Computed values

the reactant complex of the gas-phase protolysis Pt(CH2CHCH2)2 + HCOOH → Pt(CH2CHCH2)(HCOO) + CH3CHCH2, singlet
functional: ωB97X-D3(BJ)
ΔS with respect to the free reactants at 298 K and 1 bar: -138.1 J/(mol K)
q_Hirshfeld (first reactant fragment): 0.07 e

product complex of the gas-phase reaction Si(CH3)2(N(CH3)2)2 + Si(OH)2(OSiH3)2 → Si(CH3)2(N(CH3)2)(OSi(OH)(OSiH3)2) + HN(CH3)2, singlet; second reactant: a molecular model of a geminal silanol; surface modeled: silica
functional: ωB97X-D3(BJ)
ΔS with respect to the free reactants at 298 K and 1 bar: -215.7 J/(mol K)
q_Hirshfeld (first reactant fragment): 0.27 e

exit-channel complex of the gas-phase Ta(CH3)3Cl2 + AlH3 → TaH(CH3)3Cl + AlH2Cl ligand exchange, singlet state
functional: ωB97X-D3(BJ)
ΔS with respect to the free reactants at 298 K and 1 bar: -156.4 J/(mol K)
bond length d_Ta–Al of the additional bond between the two reacting species: 2.79 Å
Mayer bond order (MBO) of the additional Ta–Al bond linking the reactants: 0.44
bond length d_Ta–H of the additional bond between the two reacting species: 1.93 Å
Mayer bond order (MBO) of the additional Ta–H bond linking the reactants: 0.46
q_Hirshfeld (first reactant fragment): -0.08 e

intermediate of the gas-phase ligand exchange Ir(MeCp)(chd) + AlH3 → IrH(chd) + AlH2(MeCp), singlet, with both the old and the new bonds; chd: 1,3-cyclohexadiene
functional: ωB97X-D3(BJ)
ΔS with respect to the free reactants at 298 K and 1 bar: -166.8 J/(mol K)
bond length d_Ir–Al of the additional bond between the two reacting species: 2.40 Å
Mayer bond order (MBO) of the additional Ir–Al bond linking the reactants: 0.61
bond length d_Ir–H of the additional bond between the two reacting species: 1.72 Å
Mayer bond order (MBO) of the additional Ir–H bond linking the reactants: 0.49
q_Hirshfeld (first reactant fragment): -0.09 e

exit-channel complex of the gas-phase RuOF4 + AlCl3 → RuOClF3 + AlCl2F ligand exchange, singlet state
functional: ωB97X-D3(BJ)
ΔS with respect to the free reactants at 298 K and 1 bar: -161.8 J/(mol K)
bond length d_F–Al of the additional bond between the two reacting species: 1.80 Å
Mayer bond order (MBO) of the additional F–Al bond linking the reactants: 0.60
q_Hirshfeld (first reactant fragment): 0.05 e

product complex of the gas-phase ligand exchange Ru(Me-amd)2(CO)2 + AlH3 → RuH(Me-amd)(CO)2 + AlH2(Me-amd), singlet; Me-amd: N,N'-dimethylacetamidinate
functional: ωB97X-D3(BJ)
ΔS with respect to the free reactants at 298 K and 1 bar: -199.9 J/(mol K)
bond length d_N–Al of the additional bond between the two reacting species: 1.89 Å
Mayer bond order (MBO) of the additional N–Al bond linking the reactants: 0.77
q_Hirshfeld (first reactant fragment): 0.18 e

reactant complex of the gas-phase ligand exchange MoH2Cp2 + Al(CH3)2Cl → MoHCp2Cl + AlH(CH3)2, singlet state
functional: ωB97X-D3(BJ)
ΔS with respect to the free reactants at 298 K and 1 bar: -202.3 J/(mol K)
bond length d_Mo–Al of the additional bond between the two reacting species: 2.86 Å
Mayer bond order (MBO) of the additional Mo–Al bond linking the reactants: 0.32
q_Hirshfeld (first reactant fragment): 0.44 e

post-reaction complex in the gas-phase reaction of SiCl3(CH2CH2CH3) with Si(CH3)(OSiH3)3 to give SiCl2(CH3)(CH2CH2CH3) and SiCl(OSiH3)3, singlet; second reactant: a molecular model of a methyl; surface modeled: a low-k organosilicate
functional: ωB97X-D3(BJ)
ΔS with respect to the free reactants at 298 K and 1 bar: -176.9 J/(mol K)
q_Hirshfeld (first reactant fragment): 0.02 e

intermediate of the gas-phase reaction MoOF4 + HOSiH2OSiH2OH → MoO(OSiH2OSiH2OH)F3 + HF, singlet, whose only reacting bonds are the old H-O and the new H-F, off the path; path: proton relay through the neighboring OH; second reactant: a molecular model of a pair of neighbouring silanols; surface modeled: silica
functional: ωB97X-D3(BJ)
ΔS with respect to the free reactants at 298 K and 1 bar: -183.4 J/(mol K)
bond length d_Mo–O of the additional bond between the two reacting species: 1.83 Å
Mayer bond order (MBO) of the additional Mo–O bond linking the reactants: 1.01
q_Hirshfeld (first reactant fragment): -0.09 e

reactant-side complex (gas-phase protolysis, NbCl5 + CH3OH → Nb(CH3O)Cl4 + HCl), singlet state
functional: ωB97X-D3(BJ)
ΔS with respect to the free reactants at 298 K and 1 bar: -144.5 J/(mol K)
q_Hirshfeld (first reactant fragment): -0.19 e

intermediate of the gas-phase ligand exchange Rh(CH2CHCHCH2)Cp + AlCl3 → Rh(CH2CHCHCH2)Cl + AlCpCl2, singlet state, after bond formation but before bond cleavage
functional: ωB97X-D3(BJ)
ΔS with respect to the free reactants at 298 K and 1 bar: -173.6 J/(mol K)
q_Hirshfeld (first reactant fragment): 0.28 e

pre-reaction complex of the gas-phase silylation TaBr5 + Si2H6 → Ta(SiH3)Br4 + SiH3Br, singlet state
functional: ωB97X-D3(BJ)
ΔS with respect to the free reactants at 298 K and 1 bar: -149.3 J/(mol K)
bond length d_Ta–H of the additional bond between the two reacting species: 2.07 Å
Mayer bond order (MBO) of the additional Ta–H bond linking the reactants: 0.24
q_Hirshfeld (first reactant fragment): -0.04 e

reactant complex of the gas-phase reaction Ru(chd)(CO)2 + Si(OH)3(Si(OH)3) → Ru(Si(OH)3)2(chd)(CO)2, singlet; second reactant: a molecular model of an oxygen vacancy, which is an Si-Si bond; surface modeled: silica; chd: 1,3-cyclohexadiene
functional: ωB97X-D3(BJ)
ΔS with respect to the free reactants at 298 K and 1 bar: -204.8 J/(mol K)
bond length d_Ru–O of the additional bond between the two reacting species: 2.30 Å
Mayer bond order (MBO) of the additional Ru–O bond linking the reactants: 0.21
q_Hirshfeld (first reactant fragment): -0.07 e

reactant-side complex (gas-phase addition, MoOCl4 + H2O → Mo(OH)2Cl4), singlet state
functional: ωB97X-D3(BJ)
ΔS with respect to the free reactants at 298 K and 1 bar: -127.3 J/(mol K)
q_Hirshfeld (first reactant fragment): -0.14 e

intermediate of the gas-phase ligand exchange Ti(N(CH3)2)4 + AlH3 → TiH(N(CH3)2)3 + AlH2(N(CH3)2), singlet state, after bond formation but before bond cleavage
functional: ωB97X-D3(BJ)
ΔS with respect to the free reactants at 298 K and 1 bar: -175.3 J/(mol K)
bond length d_Ti–Al of the additional bond between the two reacting species: 2.87 Å
Mayer bond order (MBO) of the additional Ti–Al bond linking the reactants: 0.19
q_Hirshfeld (first reactant fragment): 0.18 e

reactant complex (RC) for the ligand-exchange reaction SiHCl3 + Al(C2H5)3 → SiCl3CH2CH3 + AlH(C2H5)2 in the gas phase, singlet state
functional: ωB97X-D3(BJ)
ΔS with respect to the free reactants at 298 K and 1 bar: -165.2 J/(mol K)
bond length d_Cl–Al of the additional bond between the two reacting species: 2.70 Å
Mayer bond order (MBO) of the additional Cl–Al bond linking the reactants: 0.21
q_Hirshfeld (first reactant fragment): 0.19 e

the reactant complex of the gas-phase silylation CuCl + SiH4 → Cu(SiH3) + HCl, singlet
functional: ωB97X-D3(BJ)
ΔS with respect to the free reactants at 298 K and 1 bar: -101.4 J/(mol K)
bond length d_Cu–H of the additional bond between the two reacting species: 1.60 Å
Mayer bond order (MBO) of the additional Cu–H bond linking the reactants: 0.38
q_Hirshfeld (first reactant fragment): -0.11 e

the reactant complex of the gas-phase addition MoO2I2 + NH3 → Mo(NH2O)(OH)I2, singlet
functional: ωB97X-D3(BJ)
ΔS with respect to the free reactants at 298 K and 1 bar: -144.8 J/(mol K)
bond length d_Mo–N of the additional bond between the two reacting species: 2.28 Å
Mayer bond order (MBO) of the additional Mo–N bond linking the reactants: 0.44
q_Hirshfeld (first reactant fragment): -0.27 e

product complex of the gas-phase silylation CoCp2 + SiH4 → Co(SiH3)Cp + CpH, spin doublet
functional: ωB97X-D3(BJ)
ΔS with respect to the free reactants at 298 K and 1 bar: -140.6 J/(mol K)
bond length d_C–Si of the additional bond between the two reacting species: 2.71 Å
Mayer bond order (MBO) of the additional C–Si bond linking the reactants: 0.24
q_Hirshfeld (first reactant fragment): 0.07 e
fragment spin population of reactant 1: 1.05